Compound; Symmetry; Case; Functional; Result
Ru4TaTi3; P4/mmm; (110) surface, film 6.5 angstroms in thickness; r2SCAN; calculated band gap 0.00 eV
ordered MgSn0.5Si0.5P2; I-4; (100) surface, film 8.7 angstroms in thickness; r2SCAN; surface energy 1.08 J/m2
Ru3ZnSi2; P4/mmm; -; MS-PBEl; density of states within about 0.2 eV of the Fermi level 0.630 states/eV per atom
Al6GaPAs6; R3m; P(i)⁰ defect, periodic cell with 42 atoms; MS1; calculated gap between filled and empty levels 0.000 eV
lithium sulphide; Pnma; (010) surface, film 3.8 angstroms in thickness; HSE06; calculated smallest direct gap 3.507 eV
AgCu3Ac4O4SeS3; Cm; -; PBEsol; "hole mass (harmonic mean over directions) 0.611 m_e; energy of mixing from Ac4Cu4O4SeS3 and Ac4Ag4O4SeS3 in the I4mm structure 9.974 meV/atom"
TaZrCrC3; Imm2; (010) surface, film 8.9 angstroms in thickness; r2SCAN; work function 3.93 eV
Au8AgZn6; R-3; -; PBEsol; "density of states within about 0.4 eV of the Fermi level 0.284 states/eV per atom; shear modulus (Hill average) 27.42 GPa; Young's modulus (Hill average) 76.11 GPa; elastic constant C11 143.9 GPa; elastic constant C12 84.56 GPa; elastic constant C13 94.06 GPa"